amorphous InGaZnO4 generated with a cooling rate of 270 K/ps, O atom (bonded to 1 In, 1 Ga and 2 Zn at 1.88 to 2.45 Å), melt-quench model no. 1, without defects | HSE06 on r2SCAN geometries (remark: such values missed their lab check; a learned potential made the glass) | ¹⁷O quadrupole coupling constant (C_Q): 5.67 MHz